Compound, Symmetry, Case, Functional, Remark, Result
Mo3VS6Se2, P-6m2, "neutral H interstitial, 36-atom cell", rVV10, "doubtful: the moment doesn't fit the electron count, so bands are partly filled on this k-mesh", electronic DOS in a window of about ±0.4 eV centered on the Fermi energy 0.134 states/eV per atom; DOS spin polarization near EF 2.34 %; net spin magnetisation per cell 1.285 μB; maximum atom-resolved spin moment 0.313 μB
Ti2WNb2C5, R3m, "neutral Ti vacancy (site 2 of 2), 40-atom cell", PBEsol, -, electronic DOS in a window of about ±0.4 eV centered on the Fermi energy 0.324 states/eV per atom
Mo3ReS6Te2, Pmm2, "chlorine dopant on a sulfur site (ClS) (site 2 of 3), x_Cl = 16.7%", SG4, -, electronic DOS in a window of about ±0.4 eV centered on the Fermi energy 0.273 states/eV per atom
Rh5Sn intermetallic, Cmmm, "neutral tin vacancy defect (VSn), supercell of 36 atoms", LDA, -, electronic DOS in a window of about ±0.4 eV centered on the Fermi energy 1.308 states/eV per atom
manganese, I-43m, "substitutional vanadium (site 1 of 4), on 1 of 29 sublattice sites", r2SCAN, doubtful, electronic DOS in a window of about ±0.4 eV centered on the Fermi energy 0.866 states/eV per atom; DOS spin polarization near EF 1.24 %; net spin magnetisation per cell 28.29 μB; maximum atom-resolved spin moment 3.907 μB
Ti2Ga5, P4/mbm, "neutral Ga-on-Ti antisite, 42-atom cell", PBEsol, -, electronic DOS in a window of about ±0.4 eV centered on the Fermi energy 0.516 states/eV per atom
WC-type molybdenum mononitride, -, -, HSE06, -, electronic DOS in a window of about ±0.4 eV centered on the Fermi energy 0.446 states/eV per atom
zirconium palladium antimonide Zr2PdSb3, P-4m2, -, LDA, -, electronic DOS in a window of about ±0.4 eV centered on the Fermi energy 0.553 states/eV per atom